Calculated properties

Task: estimate the rev-vdW-DF2 result for BaCu4As2 [R-3m].
Answer: density 7.15 g/cm³, energy above competing phases 50 meV/atom and states at Fermi level 0.24 per eV per atom

Task: estimate the DFT (r2SCAN) result for Fe4Zn5 [I4/mmm].
Answer: density 7.92 g/cm³, energy above competing phases 13 meV/atom, cohesive energy 2.90 eV/atom and states at Fermi level 0.40 per eV per atom

Q: What does DFT (r2SCAN) give for NbCuGe [P4/nmm]?
A: The density is 8.61 g/cm³, the energy above competing phases is -6 meV/atom, the cohesive energy is 5.08 eV/atom and the states at Fermi level is 0.18 per eV per atom.

Task: estimate the DFT (r2SCAN) result for ScB6 [Pm-3m].
Answer: density 2.73 g/cm³, energy above competing phases 151 meV/atom, cohesive energy 6.13 eV/atom and states at Fermi level 0.18 per eV per atom

Task: estimate the r²SCAN+rVV10 result for Ba4BiSbO [I4mm].
Answer: density 5.80 g/cm³, energy above competing phases -3 meV/atom and cohesive energy 4.22 eV/atom

Task: estimate the r²SCAN+rVV10 result for Sc3P [Pnma].
Answer: density 3.36 g/cm³, energy above competing phases -4 meV/atom, cohesive energy 4.95 eV/atom and states at Fermi level 0.53 per eV per atom

Task: estimate the r²SCAN+rVV10 result for IrGa2 [Fddd].
Answer: density 11.47 g/cm³, energy above competing phases 147 meV/atom, cohesive energy 4.90 eV/atom and states at Fermi level 0.43 per eV per atom

Task: estimate the DFT (r2SCAN) result for TiIrO4 [Cmmm].
Answer: density 7.94 g/cm³, energy above competing phases 72 meV/atom, cohesive energy 5.93 eV/atom and states at Fermi level 0.38 per eV per atom

Task: estimate the DFT (r2SCAN) result for Sc5NCl8 [C2/m].
Answer: density 3.00 g/cm³, energy above competing phases 1 meV/atom, cohesive energy 4.76 eV/atom and states at Fermi level 0.28 per eV per atom

In the lab, TiTe2 (P-3m1) shows a density of 6.24 g/cm³.
Q: What does vdW-DF-cx give for 1T-TiTe2?
A: The density is 6.52 g/cm³, the energy above competing phases is -26 meV/atom and the states at Fermi level is 0.50 per eV per atom.

Experiment gives CdSnAs2 (chalcopyrite, I-42d) a density of 5.72 g/cm³.
Q: What does r²SCAN+rVV10 give for CdSnAs2 [P-4m2]?
A: The density is 5.66 g/cm³, the cohesive energy is 2.89 eV/atom and the states at Fermi level is 0.013 per eV per atom.

Task: estimate the DFT (r2SCAN) result for BaSr3Sn4O12 [Pm].
Answer: density 6.57 g/cm³, energy above competing phases 10 meV/atom and cohesive energy 5.19 eV/atom

Task: estimate the DFT (r2SCAN) result for La5Sb3 [P63/mcm].
Answer: density 6.63 g/cm³, energy above competing phases 15 meV/atom, cohesive energy 4.59 eV/atom and states at Fermi level 0.80 per eV per atom

Task: estimate the r²SCAN+U result for Fe5SiO8 [R3m].
Answer: density 4.97 g/cm³ and energy above competing phases 35 meV/atom

Task: estimate the DFT (r2SCAN) result for La4Cu2O [I4/mmm].
Answer: density 6.49 g/cm³, energy above competing phases 45 meV/atom, cohesive energy 4.69 eV/atom and states at Fermi level 0.88 per eV per atom

Q: What does r²SCAN+U give for K2CrO3 [C2/c]?
A: The density is 3.22 g/cm³ and the energy above competing phases is 14 meV/atom.